SnHgCu2Se3Te in Cm, #8, biaxially strained by -1.5% in the (010) plane, cell otherwise fixed by GGA-PBEsol => electronic DOS in a window of about ±0.2 eV centered on the Fermi energy 0.082 states/eV per atom, elastic strain energy 4.973 meV atom⁻¹, average in-plane normal stress (+ tensile, − compressive) -2.157 GPa